DFT results

vdW-DF3-opt2 run on MgSc2Ti [P4/mmm] finished: formation energy = 0.0 eV/atom
LDA run on Mg2HfGeSe6 [R3] (remark: doubtful: it includes the strain energy of another functional's geometry) finished: formation energy = -0.9 eV/atom
SevenNet-0 (machine-learned potential) run on SnNi2 [Fd-3m] finished: formation energy = 0.0 eV/atom
r²SCAN+SOC run on CuPt5 [Cmmm] (remark: doubtful: it includes the strain energy of another functional's geometry) finished: formation energy = -0.1 eV/atom